reaction Sc(N(CH3)2)3* → Sc(N(CH3)2)2* + N(CH3)2* on Al/Sc-terminated Al3Sc(111) precovered with 10.3 Sc per nm², slab cell with a surface area of 2.03 nm² by rev-vdW-DF2 → TS Sc···N distance (bond cleavage) 4.16 angstrom, absolute value of the transition-state imaginary frequency, frozen slab 24 cm^-1, q_Bader(ads) at the TS -1.49 e, ZPE correction to the forward barrier -0.05 eV